First-principles data

rev-vdW-DF2//r²SCAN+rVV10 run on Nb(110) with 3.3 F per nm² on its terrace, etch step *NbOF + *F → NbOF2(g) (the Nb is an adatom, and takes F from the terrace), 1.23 nm² cell (remark: not checked against measurements; a higher saddle may lie on the way; the open-shell product is less sure) finished: max_(i<j) (Ej − Ei) along the reaction path, including desorption = 4.41 eV
r²SCAN+rVV10//rev-vdW-DF2 run on reaction Ru(PF3)5(g) + 15/2 N2H4(g) → Ru(s) + 15/2 N2(g) + 5 PH3(g) + 15 HF(g) (remark: this method missed its lab check, putting depositions too far uphill) finished: reaction energy without zero-point or thermal corrections = 10.05 eV, reaction free energy at 200 °C with each gas at 1 bar = -5.91 eV, reaction free energy at 300 °C with each gas at 1 bar = -8.68 eV, reaction free energy at 400 °C with each gas at 1 bar = -11.46 eV
LDA run on brookite TiO2 with 1 Zr for Ti in 8 formula units, stress-free (remark: the same calculation in r2SCAN+rVV10 missed its lab check; these methods wrongly put other TiO2 phases below rutile; the brookite cell's phonons weren't tested) finished: total-energy difference (this phase minus rutile) = -41.3 meV per formula unit
ωB97X-D3(BJ) run on complex of PtClI(CO)₂ with AlClI₂ formed when PtCl₂(CO)₂ and AlI₃ exchange ligands in the gas phase, total electron spin 0 finished: S − ΣS(free reactants) at 298 K, 1 bar = -168.8 J/(mol K), length of the extra chlorine-aluminum bond connecting the two reaction partners = 2.29 Å, Cl–Al Mayer BO (additional inter-reactant bond) = 0.69, net charge of the first reactant fragment from Hirshfeld population analysis = 0.23 e
RPBE on rescaled rev-vdW-DF2 geometries run on Mo in place of one Ta atom 3.3 Å below the Si-terminated TaSi2(10-12) surface (remark: the same calculation in rev-vdW-DF2 missed its lab check on pure metals) finished: ΔE_sub (Mo from Mo(s), Ta to Ta(s)) = 0.12 eV, segregation energy ΔE_seg referenced to a like site 4.2 Å beneath the surface (negative values favour this site) = -0.04 eV
ωB97M-V//ωB97X-D3(BJ) run on gas-phase reaction RuO4 + B(OH)(OSiH3)2 → RuO3(OB(OSiH3)2)(OH), second reactant: a molecular model of boron's hydroxyl; surface modeled: silica (remark: not checked against measurements) finished: activation enthalpy ΔH‡ at 298 K for the singlet pathway from isolated reactants = 125.6 kJ mol⁻¹
DD-PBE0 on HSE06 geometries run on MgO, oxygen–magnesium divacancy (v_{O}–v_{Mg}), charge state +1, S = 1/2, approximately C_4v symmetry finished: total spin-up minus spin-down population of the Mg atoms = -0.01 electrons, total spin-up minus spin-down population of the O atoms = 1.01 electrons
r²SCAN+rVV10 run on Si(111) with one H on each top Si atom, etch step (*Si)3SiF + HF(g) + H2O(g) → (*Si)2SiF2 + *SiH + H2O(g) (HF breaking the Si-Si back bond, with H2O as the proton's relay), in-plane supercell area: 1.15 nm2 (remark: other bonds change too) finished: length of the Si–F bond formed in the reaction, in the product geometry = 1.61 Å, length of the Si–H bond formed in the reaction, in the product geometry = 1.50 Å
r²SCAN+rVV10 run on a 4-atom Cu cluster on bare rutile TiO2(110), unreacted with the surface (remark: this method missed its lab check; depends on the slab's thickness) finished: energy of the heaped or upright form less the flat-lying form = 0.14 eV
r2SCAN run on Al₃Ta (I4/mmm, tetragonal), Ta antisite on the Al site (Ta_{Al}), DO22 phase, 4-fold site with -4m2 symmetry finished: defect relaxation volume (108-site supercell) = 7.0 Å³, Bader charge on the Ta antisite = -0.34 e
HSE06 run on InGaZnO₄ (P2/m, monoclinic), Pt interstitial (Ptᵢ), cation-ordered structure, lowest-energy configuration along the migration path (remark: a rival form or path lies close; not checked against measurements) finished: lowest principal value of the force dipole tensor at defect charge q = +2, Fermi level at the top of the valence band (positive when it dilates the crystal) = 18.2 eV, intermediate principal double-force moment of the defect (elastic dipole, positive = expansive), charge +2, Fermi level at the top of the valence band = 24.9 eV, maximum principal elastic dipole, charge +2, EF − E_VBM = 0 (positive for expansion) = 32.5 eV
PBEsol run on Ni diffusion along the Σ9 (114)[1-10] symmetric tilt grain boundary in bcc W (remark: the same calculation in r2SCAN missed its lab check; may depend on the cell's width) finished: migration activation energy Em of interstitial(cy) Ni parallel to [221̄] = 4.29 eV
r2SCAN run on amorphous In-Zn oxide (In:Zn = 1:2), O atom (bonded to 1 In and 3 Zn; 3.52 Å from the defect) at interstitial H (charge -1; as a hydroxyl; nearest metals Zn at 2.5 Å, Zn at 2.5 Å, Zn at 2.7 Å, In at 2.9 Å and Zn at 3.1 Å) (remark: such values missed their lab check; a learned potential made the glass; it may ionize in a larger cell; metals trap two of the electrons, and in HSE06 such forms are almost never as stable as charge +1; includes a lasting rearrangement of the glass) finished: C_Q(¹⁷O) = -1.16 MHz, asymmetry ηQ of the quadrupole coupling tensor = 0.22
r²SCAN+rVV10 run on bare InP(110) following chlorine adsorption, 10.9 × 10¹⁴ cm⁻² Cl added, removal of one surface atom as InCl2(g), in-plane supercell area: 1.47 nm2 (remark: not checked against measurements; a rebuilt layer, which a real surface needn't reach; an upper bound) finished: energy required for removal at the least strongly held site found, any ligands being taken from the surface = 3.03 eV
rev-vdW-DF2 run on the reaction Ta(NH2)F4* → Ta(NH)F4* + H* on N-terminated ε-TaN(10-11) (remark: this method missed its lab check) finished: Ea from the adsorbed reactant = 1.31 eV
self-consistent HSE06 on r²SCAN+rVV10 geometries run on short-circuited NbN(111)/wz-GaN(0001)/NbN(111) heterostructure with each electrode terminated by its Nb plane, B1-phase NbN strained in plane to the film's lattice parameters, 8 cation layers in the film, monodomain (remark: the same calculation in HSE06 missed its lab check; an interface reacted; a band edge is near the Fermi level in r2SCAN+rVV10, so carriers may spill into the film; in GaN, electron barriers came out too high and hole barriers too low; a hybrid is unreliable in the metal) finished: electron injection barrier at the electrode from which the polarization points away = 1.00 eV, electron barrier height for polarization directed toward the interface = 0.62 eV, hole injection barrier at the electrode from which the polarization points away = 2.28 eV, φBp at the interface where P points from the film into the electrode = 2.65 eV
PBEsol run on (Ca, Ge)-codoped w-GaN with Ca on 16.7% and Ge on 16.7% of cation sites, cell relaxed to zero stress, single Ga₃₂Ca₈Ge₈N₄₈ SQS, lowest-energy polarization inversion path found with no imposed uniformity, 48 f.u. (remark: not checked against measurements) finished: ferroelectric switching barrier = 75.0 meV per formula unit
r²SCAN on r²SCAN+rVV10 geometries run on freestanding (010)-oriented antipolar Pbca HfO₂ thin film with a thickness of 6 cation layers, hkl in the 10.0 × 5.2 × 5.0 Å cell setting, 2 H₂O/50 Å² adsorbed on each face (remark: the same calculation in r2SCAN+rVV10 missed its lab check) finished: surface energy γ (mean of both faces, relative to the crystal and free H2O at 0 K) = 0.44 J m-2, E_ads per H₂O on the clean slab (negative if exothermic) = -2.368 eV
harmonic transition-state theory on optB88-vdW//rev-vdW-DF2 run on scission of SiClN(CH₃)₂* into SiN(CH₃)₂* and Cl* on the (100) face of the δ phase of Ni₂Si terminated by Ni (axes b < a < c) (remark: the same calculation in rev-vdW-DF2 missed its lab check on barriers) finished: log10 of the forward rate coefficient in s⁻¹ at 200 °C = 9.7, log10 of the forward rate coefficient in s⁻¹ at 300 °C = 10.4, log10 of the forward rate coefficient in s⁻¹ at 400 °C = 10.9, common logarithm of the rate constant of the back reaction in s⁻¹ per site, at 300 °C and unit coverages = 10.3
rev-vdW-DF2 run on solid Nd(C12H22NO2)3 (C12H22NO2 has SMILES CCC(C=C([O-])C(C)(C)C)=NCCOC), molecular solid crystallizing in P1̄, primitive cell containing 2 formula units finished: mean Nd–O bond distance = 2.486 Å, mean Nd–N bond distance = 2.582 Å, min. intermol. H-H dist. = 1.88 Å, closest approach of carbon and hydrogen atoms in different molecules = 2.68 Å, min. intermol. C-C dist. = 3.43 Å, closest approach of neodymium and carbon atoms in different molecules = 4.07 Å
HSE06 ΔSCF run on SiO2 on Si(001), Si atom (bonded to 3 Si at 2.35 to 2.40 Å; 0.0 Å from the defect's centre; 0.4 Å into the Si from the interface) at a Si dangling bond (backed by three Si, a model of the Pb1 centre) (charge -1; 0.4 Å into the Si from the interface) in a stack (remark: atoms' shifts narrowly missed their lab check; one small model of the interface; the frozen core made Si's shifts 12% too large in test molecules) finished: Si 2p binding energy shift with respect to the same atom without the defect = -1.72 eV
HSE06 run on monoclinic P21/c HfO₂ co-doped with In (6.25%) and Nb (6.25%) on the cation sublattice, 0 GPa, Hf₂₈In₂Nb₂O₆₄ quasirandom supercell, single configuration (remark: not checked against measurements) finished: theoretical E_gap (counting any defect levels) = 4.65 eV
rev-vdW-DF2//r²SCAN+rVV10 run on model ruthenium native oxide, disordered RuO₂ on Ru(0001), OH density 3.8 per nm², reaction Ru(tmm)(CO)3 → Ru(tmm)(CO)2* + CO (Ru(tmm)(CO)3 = tricarbonyl(trimethylenemethane)ruthenium) at a full inhibitor layer of aniline (bound by aniline + OH* → C6H6N* + H2O; 3.8 per nm²), less one molecule per cell,, 1.57 nm² periodic slab model (remark: not checked against measurements; its electronic state is in doubt; one patch of a glass that a learned potential made) finished: overall energy change of reaction from isolated reactants to isolated products = 0.83 eV
transition-state theory on r²SCAN+rVV10 run on amorphous organosilica (SiCOH) with a quarter of its siloxane linkages replaced by Si-CH₂-Si (represented by Si₃₂C₁₆O₄₈H₃₂), reaction Si-O + NH3 → Si-NH2 + H-O of one molecule with one Si-O bond, single 1.62 Å bond picked for low TS energy, attacked Si 4-fold coordinated by O, leaving O 2-fold coordinated by Si, bond angle at that O 135° (remark: not checked against measurements; the glass is a bond-switching model; no tunnelling or back reaction) finished: log10 of the pre-exponential factor in s⁻¹ at 25 °C, including the zero-point contribution = 14.3, log10 of the rate constant in s⁻¹ from the pre-reaction complex at 400 °C = 3.1, log10 per-bond rate (s⁻¹, equilibrated with 1 bar of gas, 400 °C) = -4.0, log10 of the pre-exponential factor in s⁻¹ at 400 °C, including the zero-point contribution = 13.4, log10 of the rate constant in s⁻¹ from the pre-reaction complex at 900 °C = 7.2, log10 per-bond rate (s⁻¹, equilibrated with 1 bar of gas, 900 °C) = 0.0
DD-RSH-CAM run on sinoite (Si₂ON₂), Au substituting for Si (Au_{Si}) (remark: spin-orbit coupling matters here, and is left out; less sure for a partly filled d or f shell; an unsure finite-size correction; the host's gap may be too wide) finished: transition level ε(-3/-5) measured from the VBM = 7.09 eV, transition level ε(-3/-5) measured down from the CBM = 1.02 eV
r2SCAN run on amorphous indium gallium zinc oxide with an atomic ratio of In:Ga:Zn = 2:1:2, O atom (bonded to 2 Ga and 2 Zn; 2.91 Å from the defect) at an O vacancy holding two H (charge +2; as one H on metal and a hydroxyl; the missing O was bonded to 3 In and 1 Ga; nearest metals Ga at 1.8 Å, In at 2.3 Å, In at 2.5 Å, In at 2.5 Å and Ga at 3.6 Å) (remark: such values missed their lab check; a learned potential made the glass) finished: C_Q(¹⁷O) = 4.23 MHz, asymmetry ηQ of the quadrupole coupling tensor = 0.77
HSE06 at r²SCAN's lattice run on alpha-quartz SiO₂, Cu–C complex (Cuᵢ–C_{Si}), defect charge +2, C1 point symmetry finished: interatomic distance d_C–O from the defect C, averaged over 3 adjacent O atoms = 1.279 Å
B3LYP-D4/C-PCM with 12 explicit outer waters run on [Ru(NH₃)₆]2+ cation in aqueous media, octahedral, S = 0 finished: average Ru–NH3 bond length = 2.153 Å, number of H-bonds donated to outer-shell waters = 6, number of H-bonds accepted from outer-shell waters = 0.00
one-shot HSE06 on r²SCAN+rVV10 orbitals and geometries run on t-Hf₀.₅Zr₀.₅O₂ (100) slab in vacuum (P42/nmc, 8 cation layers), indexing basis (a, b, c) = (3.6, 3.6, 5.2) Å, interleaved Hf and Zr planes, ε∥ = +1.5% (biaxial), both faces bare (remark: not checked against measurements; the film left that phase as it relaxed, and what it became depends on the search; the k-mesh can miss a band edge) finished: ionisation energy I (mean of top and bottom faces) = 6.83 eV, mean of the top- and bottom-surface EAs = 1.50 eV, theoretical E_gap (counting any surface states) = 5.34 eV
r²SCAN-D4//ωB97X-D3(BJ) run on gas-phase ion-pair formation e⁻ + NEt3 → CH3CHN(CH2CH3)2⁺ + H⁻ + e⁻, parent molecule: triethylamine (remark: not checked against measurements) finished: thermodynamic threshold energy at 0 K = 7.90 eV
scalar-relativistic PBE0 run on an isolated pair of neutral Ca and La atoms, lowest electronic state found, relative to the separate atoms (remark: not checked against measurements) finished: interaction energy at a separation of 2 Å = 4.277 eV, interaction energy at a separation of 2.2 Å = 1.875 eV, interaction energy at a separation of 2.4 Å = 0.756 eV, interaction energy at a separation of 2.6 Å = 0.045 eV, interaction energy at a separation of 2.8 Å = -0.345 eV
rev-vdW-DF2 run on reaction N2H4* → 2 NH2* on Ir(111) precovered with 1.9 (MeCp) per nm², periodic surface cell of 1.61 square nanometres finished: breaking N–N bond length in the transition state = 1.81 Å, TS imaginary mode frequency with a frozen slab (absolute value) = 382 1/cm, total net Bader charge of the adsorbed species in the TS geometry = 0.02 e, ZPE correction to Ea,fwd = -0.08 eV